First-principles data

formula; space group; case; functional; remark; surface energy [J/m²]
GaGeHSr(0001) slab; P3m1, #156; -; r²SCAN+rVV10; may be polar; 0.83
ZnInPS; R3m; (11-23) surface; r2SCAN meta-GGA; may be polar; 0.76
Mg2NF; I41/amd; (100) surface; r2SCAN meta-GGA; -; 1.08
Mo7Tc; Im-3m; (211) surface; r2SCAN meta-GGA; -; 3.10
C₃In₂Zr₅(0001) slab; R3̄m, #166; -; r2SCAN meta-GGA; -; 1.70
CaCd₄Te₅(100) slab; I4̄m2, #119; -; r²SCAN+rVV10; -; 0.38
CeS₄Sc₂(001) slab; Cmcm, #63; -; r2SCAN meta-GGA; -; 0.78
SmSbS; P4/nmm; (111) surface; r2SCAN meta-GGA; -; 0.59
InTi₂Zn(111) slab; P4/mmm, #123; -; r2SCAN meta-GGA; -; 1.50
B₄ScY(112̄4) slab; P6/mmm, #191; -; r2SCAN meta-GGA; -; 2.31
Ba3TiTa4O15; Pc; (101) surface; r2SCAN meta-GGA; perhaps lowered by a distortion; 1.14
LiLaSe2; R-3m; (0001) surface; r2SCAN meta-GGA; may be polar; 0.86
Cu2ZnSiTe2Se2; C2; (20-1) surface; r2SCAN meta-GGA; -; 0.50
NiRh₃(303̄1) slab; P6₃/mmc, #194; -; r2SCAN meta-GGA; -; 2.31
CGGG(100) slab; Ia3̄d, #230; -; r2SCAN meta-GGA; may be polar; 1.50
permingeatite (Cu₃SbSe₄); -; (110) facet; r2SCAN meta-GGA; -; 0.31
Ca₂GaN₄Sb(211) slab; Pmn2₁, #31; -; r2SCAN meta-GGA; -; 1.05
Cu₅GaPd₂(021) slab; Pbam, #55; -; r2SCAN meta-GGA; -; 1.67
neodymium dioxymonocarbonate(110) slab; Cmcm, #63; -; r²SCAN+rVV10; -; 0.81
Be₂MgTe₃(221̄) slab; Cc, #9; -; r2SCAN meta-GGA; -; 0.49
beta-B₄Gd₂O₉(101) slab; -; -; r2SCAN meta-GGA; -; 0.92
Cd₂MnTe₃(112̄0) slab; P3m1, #156; -; r²SCAN+rVV10; -; 0.41
SbAsS3; Pnma; (101) surface; r²SCAN+rVV10; -; 0.25
Hg5Te4Se; R3m; (11-26) surface; r²SCAN+rVV10; -; 0.32